Computed values

Crystal & Case & Functional & Electron effective mass [m_e] \\
\hline
AlN & [0001] axis strained by +1.6%, remaining dimensions unchanged & PBE & 0.28 \\